DFT results

compound	space group	theory	volume per atom [Å^3/atom]
ZrTa2Al4 intermetallic	I4/mmm	DFT (PBEsol)	17.2
CoNiCu3 intermetallic	I4mm	EAM (force field)	11.5